Computed values

With optB88-vdW//r2SCAN+rVV10, we obtain for the reaction N-H* + MoO2Cl2 → N-MoO2Cl* + HCl at a full inhibitor layer of HCOOH (bound by HCOOH + NH2* → CHO2* + NH3; 4.3 per nm²) on amorphous Si3N4 with 4.3 NH2 and 4.3 NH per 100 Å² of surface (1.16 nm² periodic slab model) (remark: not checked against measurements; its edge-sharing tetrahedra may be unusually reactive; one patch of a glass that a learned potential made; the separated products may be too high; the slab has a lower form) an energy of the separated products relative to the separated reactants of -0.08 eV.
Calculations on a complex of N at the O position and Sr at the Hf position in monoclinic hafnium(IV) oxide [P21/c] (charge -1, at a 3-fold site of O, C1 symmetry, atom: the defect's N, with 1 O, 3 Hf and 1 Sr as neighbours) with r2SCAN yield a highest single-atom vibrational wavenumber with all other atoms frozen of 789 cm⁻¹, a second-highest vibrational wavenumber from the single-atom partial Hessian (all other atoms frozen) of 564 cm⁻¹ and a lowest vibrational wavenumber from the single-atom partial Hessian (all other atoms frozen) of 322 cm⁻¹.
With PBEsol on HSE06 geometries, we obtain for Zr at the Al position in alpha-aluminum(III) oxide (charge 0, spin 1/2, about C1 symmetry, nucleus: Al with 6 O at 1.84 to 2.01 Å, 3.5 Å from the atom with the most spin) (remark: the isotropic part lacks core polarization) an isotropic hyperfine parameter a for ²⁷Al of 28.9 MHz and a ²⁷Al anisotropic hyperfine constant b (A∥ = a + 2b) of 1.52 MHz.
Calculations on C at the W position in tungstia [P21/c] with HSE06 yield a maximum stable charge state of 2 e and a lowest stable defect charge state of -2 e.
Calculations on a Zn atom (bonded to 4 O; to 3 O without the defect; 2.33 Å from the defect) at an O vacancy holding one H (charge +1; as H on metal; the missing O was bonded to 2 Ga and 1 Zn; nearest metals Ga at 1.7 Å, Ga at 1.9 Å, Zn at 2.3 Å, Ga at 3.6 Å and In at 3.8 Å) in low-density non-crystalline InGaZnO4 (mass density 4.75 g/cm³) with r2SCAN (remark: such values missed their lab check; a learned potential made the glass) yield a ⁶⁷Zn quadrupole coupling constant (C_Q) of -31.3 MHz and a η (EFG) of 0.51.
Calculations on aqueous [HfCl2(H2O)5]²⁺ (distorted pentagonal bipyramidal, singlet) with B3LYP-D4/C-PCM with no outer waters yield an O–H bond length of the H with the most positive partial charge of 0.973 Å, a zero-point energy correction of 332.0 kJ/mol and a coordination number of the Hf center of 7.
Calculations on the mean line of the regular O atoms inside the amorphous SiO2 in a stack of SiO2/Si(110) interface with PBEsol on HSE06 geometries (remark: one small model of the interface) yield a spread (standard deviation) of initial-state 1s core-level shifts among oxygen atoms of 0.11 eV.
With rev-vdW-DF2, we obtain for NH2 adsorbed on the Si-terminated C54 TiSi2(111) surface a q_Bader(ads) of -0.73 e, a work function shift on adsorption at 1 adsorbate per 1.36 nm² of -0.38 eV and a harmonic ν_max of the adsorbate of 3453 cm⁻¹.
Calculations on AlN:In (4.17 cat%), layered hexagonal structure with the layers fixed flat (zero external stress, random alloy modelled by one Al46In2N48 SQS) with HSE06 on r2SCAN+rVV10 geometries (remark: not checked against measurements) yield a valence band edge relative to the wurtzite VBM, with levels aligned at the anions of 1.15 eV and a conduction band minimum relative to that of the wurtzite phase, anion-aligned of 0.35 eV.
Calculations on the gas-phase reaction CuI → Cu + I with ωB97M(2)//PBE0-D3(BJ) yield a ΔH_diss(298 K) of the bond of 276.4 kJ/mol.
With transition-state theory on optB88-vdW//r2SCAN+rVV10, we obtain for the reaction O-H* + Ru(EtCp)2 → O-Ru(EtCp)* + EtCpH (Ru(EtCp)2 = bis(ethylcyclopentadienyl)ruthenium) at a full inhibitor layer of acetic acid (bound by AcOH + OH* → C2H3O2* + H2O; 0.7 per nm²) on methylated amorphous SiO2 with 2.8 Si-CH3/nm² and 1.4 OH/nm² (model of SiOCH) (10 Pa gas pressure, 1.45 nm² cell) (remark: not checked against measurements; one patch of a glass that a learned potential made; the slab may have a lower form; with estimated vibrations) an Arrhenius activation energy for reaction from the adsorbed state (250 °C) of 2.10 eV, a log10 of the forward rate constant from the adsorbed state (s⁻¹) at 250 °C of -7.0, a log10(k_rev/s⁻¹) at 250 °C of 7.3, a k_B T² d ln k_des/dT for the gaseous product at 250 °C of 1.52 eV, a common logarithm of k_des in s⁻¹ for the volatile product at 250 °C of 4.6 and a lg of the reactive collision probability at the surface at 250 °C of -19.9.
With transition-state theory on optB88-vdW//r2SCAN+rVV10 (no better than guessing on published processes), we obtain for the initial uptake of HfCl4 after the inhibitor butanethiol (100 Pa; a full layer wherever it stays) on wurtzite CoO(0001) with 5.7 bridging OH per nm² (a model of cobalt's native oxide) versus amorphous SiO2 with 4.1 OH per nm² (precursor at 10 Pa) (remark: r2SCAN+rVV10 missed its lab check on sticking probabilities; first steps on ideal surfaces, not a film's selectivity; one patch of a glass that a learned potential made; the slab has a lower form; this approach missed its lab check on selectivity; this method nearly closes the oxide's gap; uptake on oxidised Co may be too low) a log₁₀ of the uptake selectivity ratio, oxidized Co over SiO2, at 150 °C of -41.0, a log₁₀ of the uptake selectivity ratio, oxidized Co over SiO2, at 250 °C of -34.1 and a log₁₀ of the uptake selectivity ratio, oxidized Co over SiO2, at 350 °C of -29.3.
Calculations on the mean line of the regular Si atoms inside the amorphous SiO2 in a stack of model 2 of the SiO2/Si3N4 interface with r2SCAN ΔSCF on HSE06 geometries (remark: one small model of the interface; the frozen core made Si's shifts 12% too large in test molecules; includes this model's interface dipole) yield a Si 2p core-level shift with respect to the mean binding energy in the a-Si3N4 interior of 1.95 eV.
With harmonic transition-state theory on rev-vdW-DF2, we obtain for the reaction CH3C(CH2)O* + O* → CH3C(CH)O* + OH* on the Ru(0001) surface (remark: this method missed its lab check on barriers) a log10 of the forward rate constant in site⁻¹ s⁻¹ at 200 °C and unit coverages of 1.2, a log10 of the forward rate constant in site⁻¹ s⁻¹ at 300 °C and unit coverages of 3.4, a log10 of the forward rate constant in site⁻¹ s⁻¹ at 400 °C and unit coverages of 5.0 and a log10 k_b (s⁻¹ per site, unit coverages) at 300 °C of 5.5.
Calculations on the reaction Me-amd* + N2H4* → HMe-amd* + NH2NH* on Cu(111) (HMe-amd: N,N'-dimethylacetamidine, Me-amd: N,N'-dimethylacetamidinate) with harmonic transition-state theory on optB88-vdW//rev-vdW-DF2 (remark: the same calculation in rev-vdW-DF2 missed its lab check on barriers) yield a log10 of the forward rate constant in site⁻¹ s⁻¹ at 200 °C and unit coverages of 7.4, a log10 of the forward rate constant in site⁻¹ s⁻¹ at 300 °C and unit coverages of 8.0, a log10 of the forward rate constant in site⁻¹ s⁻¹ at 400 °C and unit coverages of 8.4 and a log10 k_b (s⁻¹ per site, unit coverages) at 300 °C of 9.8.
Calculations on P at an interstitial site in cubic boron nitride with DD-RSH-CAM yield a shortest P–N bond length, q = -1 of 1.52 Å.
Calculations on Mo on Y's site in rhombohedral YOF [R-3m] with HSE06 (remark: a charge may not be stable; the carriers may be the host's own) yield a lowest stable defect charge state of -3 e.
With HSE06, we obtain for the N_O defect in a-In-Ga-Zn-O with a cation ratio of In:Ga:Zn = 1:4:1 (fourfold oxygen site, bonds of 1.96 and 1.98 Å to Zn, 2.02 Å to Ga and 2.17 Å to In before defect formation) (remark: a learned potential made the glass; not checked against measurements, and a related check on crystals missed; one site in one model; includes a lasting rearrangement of the glass) a (+/−) level relative to the valence band maximum of 2.01 eV.
With ωB97X-D3(BJ), we obtain for the transition state of the gas-phase reaction Ru(cymene) + Si(OH)(NH2)3 → RuH(OSi(NH2)3)(cymene) (singlet path; second reactant: a molecular model of a silanol on nitride; surface modeled: silicon nitride; cymene: p-cymene) (remark: another of the model's groups binds in the highest saddle, which may lie too low) a breaking H–O bond length of 1.19 Å, a breaking-bond H-O MBO of 0.48, a r_Ru–H (forming bond) of 1.73 Å, a Mayer bond order of the developing ruthenium–hydrogen bond of 0.48, a r_Ru–O (forming bond) of 2.25 Å and a Mayer bond order of the developing ruthenium–oxygen bond of 0.28.
With PBE0-D3(BJ)//ωB97X-D3(BJ), we obtain for the gas-phase ion-pair formation e⁻ + CuCp(NCMe) → CuCp⁻ + MeCN⁺ + e⁻ (NCMe: acetonitrile) (remark: not checked against measurements; a structure keeps a stray imaginary mode) a thermodynamic threshold energy at 0 K of 12.48 eV.
With PBE0-D3(BJ)//ωB97X-D3(BJ), we obtain for the gas-phase dissociative electron attachment e⁻ + MoO2Cl(NEt2) → MoOCl(NEt2)⁻ + O (remark: not checked against measurements) a thermodynamic threshold energy at 0 K of 5.15 eV.
With CCSD(T)//ωB97X-D3(BJ), we obtain for the gas-phase dissociative electron attachment e⁻ + SH(OEt) → SH⁻ + OEt (remark: not checked against measurements; a structure keeps a stray imaginary mode) a thermodynamic threshold energy at 0 K of 0.30 eV.
With PBEsol on r2SCAN geometries, we obtain for Ti on Si's site in WSi2 [I4/mmm] (remark: not checked against measurements; may not be converged with the cell's size) a heat of solution of titanium (references: bulk Ti and bulk Si) of 1.15 eV.
Calculations on [Ir(OH)4(H2O)2]⁻ in aqueous solution (octahedral, spin multiplicity 1) with B3LYP-D4/C-PCM with no outer waters yield an O–H bond length of the H with the most positive partial charge of 0.974 Å, a zero-point energy correction of 267.3 kJ/mol and a coordination number of the Ir center of 6.